Computed values

formula	case	theory	remark	core-level P 2p binding-energy shift (relative to P on Ga's site at charge +2) [eV]
gallium(III) nitride	P_N-F_N associate, charge +2, atom: P with 4 Ga at 2.18 to 2.23 Å, part of the defect	PBEsol ΔSCF on r²SCAN geometries	such values missed their lab check, which had only other elements	-4.76